formula	space group	system	functional	result
monoclinic Li4Ni3V3Sb2O16	C2/m	-	r²SCAN+U	shear modulus 66 GPa; Young's modulus 166 GPa
cubic Li2PtAl	F-43m	neutral point defect V_Pt, Pt-rich	r²SCAN	formation energy 3.0 eV